Calculated properties

[r2SCAN+rVV10] MeOH adsorbed on fluorinated anatase TiO2(101), with 5.2 terminal F and 5.2 bridging F per nm², non-dissociative adsorption, θ = 0.86 nm⁻² (remark: not checked against measurements): adsorption energy (negative if bound) = -0.61 eV